Computed values

Within DFT (PBE), Al2AsSb (P3m1) is found to have an elastic Debye temperature of 319.0 K. Within GLLB-SC, SnGeSeTe (Pmn2_1) (uniaxial [100] strain of -0.75%) (remark: doubtful) is found to have an electron effective mass of 0.25 m_e.